{"compound": "AlMo₆Ti", "space_group": "Pm-3", "method": "r²SCAN", "lattice constant a [Å]": 4.989}
{"compound": "NiCo₂Fe₅", "space_group": "I4/mmm", "system": "neutral Fe vacancy (next to 8 Fe), 32-site supercell", "method": "r²SCAN", "density of states within about 0.4 eV of the Fermi level [states/eV per atom]": 0.617, "spin polarisation near the Fermi level [%]": -54.24, "net spin moment of the cell [μB]": 73.3, "largest spin moment on one atom [μB]": 3.140}
{"compound": "Sc2AlSi2", "space_group": "P4/mbm", "system": "Ge substituting for Al, 1 in 6", "method": "r2SCAN+SOC", "density of states within about 0.4 eV of the Fermi level [states/eV per atom]": 0.397}
{"compound": "Au₃SbBi₂(100) surface", "space_group": "Cmcm", "system": "6.8 Å slab", "method": "PBEsol", "work function [eV]": 4.2}
{"compound": "HgRb₂GeSe₄(001) surface", "space_group": "I-42m", "system": "6.9 Å slab", "method": "LDA", "ionization energy [eV]": 5.5}
{"compound": "CdAgBaGe₂", "space_group": "F222", "method": "r²SCAN", "volume [Å³/atom]": 24}
{"compound": "TaRu3B", "space_group": "Pm-3m", "system": "neutral Ru-on-B antisite, 40-atom cell", "method": "SG4", "density of states within about 0.4 eV of the Fermi level [states/eV per atom]": 0.492}
{"compound": "BeAg2SnS4", "space_group": "I-4", "method": "MS0", "mean electron effective mass [m_e]": 0.21}
{"compound": "DyAgCu3Au", "space_group": "Cm", "method": "r²SCAN", "density of states within about 0.4 eV of the Fermi level [states/eV per atom]": 0.934, "spin polarisation near the Fermi level [%]": -51.78, "largest spin moment on one atom [μB]": 4.718, "energy of mixing from DyAgCu4 and DyAgAu4 in the F-43m structure [meV/atom]": -34.76}
{"compound": "PbMg₂S₃", "space_group": "P-3m1", "method": "PBEsol", "mean electron effective mass [m_e]": 0.37}
{"compound": "Al₃Cu₂La₃", "space_group": "P2₁/m", "system": "Al-site Zn (9-fold site), 1 in every 12 substituted", "method": "SOGGA", "remark": "doubtful: it includes the strain energy of another functional's geometry", "substitution energy [eV]": 0.2}
{"compound": "ZnAl2Se4", "space_group": "I-42m", "system": "(101) surface, 9.7 Å film", "method": "sX-LDA", "ionization energy [eV]": 6.7}